| Formula | System | Method | Remark | Result |
|---|---|---|---|---|
| reaction SiBr* + H* → HBr* + Si* on Si-terminated hexagonal MoSi2(10-11) | - | rev-vdW-DF2 | not checked against measurements | reaction energy E_rxn, non-interacting separate adsorbates 1.34 eV |
| cleavage of one H atom from adsorbed CH₃C to form CH₂C* and H* on the Sc/Si termination of ScSi(010) (axes chosen so that c < a < b) | - | rev-vdW-DF2 | not checked against measurements | reaction energy E_rxn, non-interacting separate adsorbates 0.10 eV |
| cyclo[C(C(CH₂)₂)CHCHC(CH₃)CHCH]* + O* → cyclo[C(C(CH₂)₂)CCHC(CH₃)CHCH]* + OH* on Ru(101̄5) | - | optB88-vdW//rev-vdW-DF2 | not checked against measurements | reaction energy E_rxn, non-interacting separate adsorbates 0.35 eV |
| reaction cyclo[C(CH₂CH₃)CH₂CH₂CH₂CH]* → cyclo[C(CH₂CH₃)CH₂CH₂CHCH]* + H* on Al-terminated RuAl(100) | - | r²SCAN+rVV10//rev-vdW-DF2 | not checked against measurements | reaction energy E_rxn, non-interacting separate adsorbates 0.20 eV |
| the reaction Mo(NH)Cl* → MoCl* + NH* on Mo/N-terminated β-Mo2N(001) | - | rev-vdW-DF2 | this method puts whole depositions too far uphill | reaction energy E_rxn, non-interacting separate adsorbates 0.52 eV |
| amorphous Si₃N₄ surface with 4.3 NH₂ nm⁻² and 4.3 NH nm⁻² | reaction N-H* + Ru(EtCp)2 → N-Ru(EtCp)* + EtCpH (Ru(EtCp)2 = bis(ethylcyclopentadienyl)ruthenium) at a full inhibitor layer of butyltrihydroxysilane (bound by Si(nBu)(OH)3 + NH2* → SiC4H11O3* + NH3; 3.4 per nm²), less one molecule per cell,, 1.16 nm² surface unit cell | optB88-vdW//r²SCAN+rVV10 | not checked against measurements; its edge-sharing tetrahedra may be unusually reactive; one patch of a glass that a learned potential made; the reference layer relaxed to a lower form; the separated products may be too high; the slab has a lower form | overall reaction energy, separated reactants to separated products 2.00 eV |
| glassy As₂Se₃ | reaction As-Se + H2O → As-OH + H-Se of one molecule with one As-Se bond, lowest of all such bonds tested | PBE0-D3(BJ) on r²SCAN+rVV10 geometries | the same calculation in r2SCAN+rVV10 missed its lab check on reaction energies; a learned potential made the glass; includes a lasting rearrangement of the glass | ΔE_rxn (vs. free molecule + empty glass, negative = favourable) 0.22 eV |
| otherwise hydrogen-covered germanium (110) surface | reaction GaCl3(g) → GaCl2* + Cl* (dissociative adsorption) at two bonded surface atoms (bare Ge and bare Ge), surface cell area 1.36 nm² | HSE06-D3(BJ)//r²SCAN+rVV10 | not checked against measurements | E(product) − E(separated reactants) -2.27 eV |
| amorphous SiO2 with 4.1 OH per nm² | reaction [C5H15N2Si]* + Ru(tmm)(CO)3 → [C5H15N2Si]Ru(tmm)(CO)2* + CO (Ru(tmm)(CO)3 = tricarbonyl(trimethylenemethane)ruthenium) at a full inhibitor layer of tris(dimethylamino)(methyl)silane (bound by SiMe(NMe2)3 + H* → SiC5H15N2* + C2H7N; 1.4 per nm²), less one molecule per cell,, 1.45 nm² cell | HSE06-D3(BJ)//r²SCAN+rVV10 | not checked against measurements; one patch of a glass that a learned potential made; the slab has a lower form | reaction energy from the separated reactants to the adsorbed products 0.75 eV; overall reaction energy, separated reactants to separated products 1.04 eV |
| H abstraction from adsorbed BH₂OC(CH₃)(CHC(CH₃)(O)), giving BHOC(CH₃)(CHC(CH₃)(O))* + H*, on Ir(111) | - | rev-vdW-DF2 | not checked against measurements | reaction energy E_rxn, non-interacting separate adsorbates -0.06 eV |
| HCO(a) → CO(a) + H(a) on the Al-terminated (001) face of θ-CuAl₂ | - | r²SCAN+rVV10//rev-vdW-DF2 | not checked against measurements | reaction energy E_rxn, non-interacting separate adsorbates 1.49 eV |
| reaction Rh(CH2CHCCH2)(Cp)* → Rh(Cp)* + CH2CHCCH2* on Rh(111) | - | rev-vdW-DF2 | this method puts whole depositions too far uphill | reaction energy E_rxn, non-interacting separate adsorbates 0.05 eV |